Q: What does PBE+D3(BJ) give for a nanosheet of HfSnS2Se2 (P2/m, #10) (3-layer stack) (remark: doubtful)?
A: The electronic DOS in a window of about ±0.2 eV centered on the Fermi energy is 0.142 states/eV per atom.

Q: What does GGA-PBEsol give for a (100)-oriented surface of CdZn2S2Se (I-4m2, #119) (7.9 Å thick film)?
A: The calculated smallest direct gap is 1.821 eV.

Task: estimate the PBE+D3(BJ) result for a nanosheet of Sb2STe2 (C2/m, #12) (1-layer slab).
Answer: CBM depth below vacuum 4.23 eV

Task: estimate the PBE+D3(BJ) result for TiSn2Se6 (C2/m, #12).
Answer: cell volume per atom 23.9 Å³ per atom

Task: estimate the HSE06@PBE result for a (100)-oriented surface of Bi2Se3 (Pnma, #62) (5.8 Å thick film).
Answer: CBM depth below vacuum 4.25 eV

Task: estimate the revPBE+D3(BJ) result for Ga2NAs (R3m).
Answer: electronic DOS in a window of about ±0.2 eV centered on the Fermi energy 0.132 states/eV per atom

Task: estimate the GGA-PBEsol result for a (11-20)-oriented surface of MgFeO2 (R-3m, #166) (8.9 Å thick film).
Answer: electronic DOS in a window of about ±0.2 eV centered on the Fermi energy 0.204 states/eV per atom, spin polarization near EF -96.54 % and largest single-site spin moment (m_max) 3.600 μB

Q: What does SevenNet-l3i5 (machine-learned potential) give for Pt3Se2Te4 (Cm, #8)?
A: The B0 is 21 GPa.

Q: What does SevenNet-l3i5 (machine-learned potential) give for fluorine substituting for oxygen (next to 2 Zr) in NbZrO4 (P-4m2, #115) (1-in-16 replacement)?
A: The energy of substitution is 0.23 eV.

Q: What does GGA-PBE give for zinc substituting for gallium in In2GaAlO6 (P-6m2, #187) (1-in-4 replacement) (remark: doubtful: it includes the strain energy of another functional's geometry)?
A: The energy of substitution is 2.50 eV.

Task: estimate the GGA-PBEsol result for a (11-20)-oriented surface of ordered Na0.75Li0.25S (P-6m2, #187) (8.6 Å thick film).
Answer: specific surface energy 0.37 J/m2

Task: estimate the r²SCAN result for a (11-20)-oriented surface of Ti4Al2CN (P-3m1, #164) (4.5 Å thick film) (remark: doubtful: it includes the strain energy of another functional's geometry).
Answer: specific surface energy 2.46 J/m2